Simulation summary

optB86b-vdW run on AcBbA BcCaB → AcBbA CaAbC sliding pathway of bilayer α-In2Se3 with its four-coordinate sides face to face, compressive normal stress of 1 GPa across the layers, letters run bottom to top, capital letters denote anions (remark: not checked against measurements; a layer's own planes slip at some shifts, so it may keep its form only by symmetry) finished: unit-cell parameter frozen at the single-layer value = 4.047 Å, change in the electrostatic potential jump, upper minus lower vacuum = 28.8 mV, switchable P_2D (half the absolute change in vertical dipole per area) = 0.127 pC/m
rev-vdW-DF2 run on 8L WSe2 (AbA BcB CaC AbA BcB CaC AbA BcB stacking), stacking listed bottom to top, anions in uppercase (remark: not checked against measurements) finished: unit-cell parameter frozen at the single-layer value = 3.299 Å, interlayer adhesion energy per interface = 22.52 meV Å⁻², electrostatic potential difference (vacuum above minus vacuum below) = -374.2 mV, P_2D (out of plane, positive upward) = -3.313 pC/m
optB86b-vdW run on 5-layer stack of BN in Ab Bc Cb Ac Ca stacking, stacking listed bottom to top, anions in uppercase (remark: not checked against measurements) finished: unit-cell parameter frozen at the single-layer value = 2.510 Å, interlayer adhesion energy per interface = 25.43 meV Å⁻², electrostatic potential difference (vacuum above minus vacuum below) = -4.1 mV, P_2D (out of plane, positive upward) = -0.036 pC/m
LDA run on 3-layer WS2 with AbA BaB AbA stacking, stacking listed bottom to top, anions in uppercase (remark: not checked against measurements) finished: unit-cell parameter frozen at the single-layer value = 3.131 Å, electrostatic potential difference (vacuum above minus vacuum below) = 0.0 mV, P_2D (out of plane, positive upward) = 0.000 pC/m
LDA run on a 4-layer stack of MoSe2 in AbA CaC AcA CaC stacking, sites lettered from the bottom, anions in capitals (remark: not checked against measurements) finished: unit-cell parameter frozen at the single-layer value = 3.244 Å, electrostatic potential difference (vacuum above minus vacuum below) = 68.7 mV, P_2D (out of plane, positive upward) = 0.608 pC/m
optB86b-vdW run on 5-layer stack of MoS2 in AbA BaB CbC BcB CbC stacking, stacking listed bottom to top, anions in uppercase (remark: not checked against measurements) finished: unit-cell parameter frozen at the single-layer value = 3.161 Å, interlayer adhesion energy per interface = 25.31 meV Å⁻², electrostatic potential difference (vacuum above minus vacuum below) = 58.2 mV, P_2D (out of plane, positive upward) = 0.515 pC/m